Simulation summary

Crystal  Functional  Result
O diffusion hop along the Ge–CH$_2$–Si⁴⁺ path with Ge on one Si⁴⁺ site and CH$_2$ on the O site in a-SiO$_2$ (model B, across 24, ∠Si–O–Si = 135°) at strain ε = -2.1%  PET-MAD (a learned potential)  total-energy change for the migration step -0.589 eV; diffusion barrier 1.95 eV
fluorine atom hopping along a 139° Si³⁺–O–Si³⁺ bridge at the boundary between (110) silicon and SiO$_2$ (model D, bridge no. 14)  PET-MAD (a learned potential)  defect formation energy relative to the atom in c-Si -1.03 eV; total-energy change for the migration step -0.560 eV
O/Ti(0001) (ε = +2%)  the mean of r²SCAN and BEEF-vdW  adsorption energy E$_{ads}$ of O at 1/4 monolayer -6.12 eV; E$_{ads}$(O) from 1/4 to 1/2 ML -5.84 eV; O adsorption energy (θ = 1/2 → 1 ML) -5.08 eV; work function change at 1/4 ML -0.18 eV; perpendicular O vibrational frequency at 1/4 ML 458 1/cm; energy to exchange the top two layers with adsorbed oxygen 0.00 eV per atom
As impurity occupying Si site 1 in layer 5 of an amorphous Ti$_{0.50}$(Si,Ge)0.50 contact to Si$_{0.5}$Ge$_{0.5}$ (1 Ge and 3 Si neighbors, wide sample 2)  r2SCAN meta-GGA  V$_{doped}$ − V$_{undoped}$ 2.65 Å³; remaining energy difference once the dopant is removed 0.00091 eV; magnitude of the residual volume change ΔV$_{res}$ after dopant removal 0.040 Å³
As migration along Si³⁺–O–Ge (Ge substituting for Si³⁺) at the Si(001)/SiO$_2$ interface (model B, across bridge 6, Si–O–Si angle 137°)  PET-MAD (a learned potential)  total-energy change for the migration step -0.643 eV; diffusion barrier 0.147 eV
Σ19(116) grain boundary in tungsten decorated with boron interstitials at sites 1 and 2  r²SCAN (relaxing)  grain boundary segregation energy per defect -3.44 eV; E$_{GB}$ -0.8 J m⁻²; excess volume 0.486 Å; grain boundary specific resistivity 1.648 fΩ m²
O/Zr(0001) (ε = +2%)  r²SCAN  adsorption energy E$_{ads}$ of O at 1/4 monolayer -6.31 eV; E$_{ads}$(O) from 1/4 to 1/2 ML -6.18 eV; O adsorption energy (θ = 1/2 → 1 ML) -5.67 eV; perpendicular O vibrational frequency at 1/4 ML 420 1/cm
O2 on a monolayer of Rh on Ru(0001), with oxygen at 1/4 ML  the mean of r²SCAN and BEEF-vdW  dissociation barrier of O$_2$ 0.00 eV; ΔE for dissociative adsorption of O$_2$ -2.20 eV; initial work function before O$_2$ adsorbs 5.71 eV
oxygen on Be(0001) at -2% strain  PET-MAD (a learned potential)  adsorption energy E$_{ads}$ of O at 1/4 monolayer -4.38 eV; E$_{ads}$(O) from 1/4 to 1/2 ML -4.14 eV; O adsorption energy (θ = 1/2 → 1 ML) -1.98 eV; perpendicular O vibrational frequency at 1/4 ML 510 1/cm
sample 23 of silicon contacted by amorphous Ti$_{0.50}$Si$_{0.50}$ with the Si atom at site 4 of plane 2 (adjacent to 2 Ti and 3 Si) replaced by Sn  PET-MAD (a learned potential, unrelaxed)  dopant segregation energy referenced to the bulk -1.07 eV
surface oxygen on a monolayer Pt film on Ir(111) after 1000 × 10⁻⁶ Torr·s of O$_2$ at 400 K  PET-MAD (a learned potential)  differential E$_{ads}$(O) at final coverage -1.02 eV; average O adsorption energy -1.37 eV
S substituting for Si in plane 1 (site 1, 4 Si neighbors) at the a-Ti$_{0.33}$Si$_{0.67}$/Si interface, sample 2  r2SCAN meta-GGA  V$_{doped}$ − V$_{undoped}$ 5.58 Å³; remaining energy difference once the dopant is removed 0.00071 eV; magnitude of the residual volume change ΔV$_{res}$ after dopant removal 0.23 Å³